Q: What does DFT-HSE06 give for the (100) facet of thallous dihydrogen phosphate (TlH2PO4) [P21/c, no. 14] (a half layer of H termination above O, from the bulk band edges)?
A: The electron affinity χ is 1.6 eV.

Task: estimate the r2SCAN+U result for the (010) facet of nickel(II) chromate (NiCrO4) [Cmcm, no. 63] (2 O termination above Cr).
Answer: site-projected magnetic moment of the outermost Ni atoms 1.66 Bohr magnetons

Task: estimate the DFT-r2SCAN result for a (10-11)-oriented Nb3VSn2C2 surface [P3m1, no. 156] (Nb termination above C).
Answer: work function φ 3.6 eV

Task: estimate the DFT-r2SCAN result for the (210) surface of Ga3AlP4 [P-43m] (ending in half a plane of GaAl over 2 P).
Answer: surface energy γ 1.3 J m-2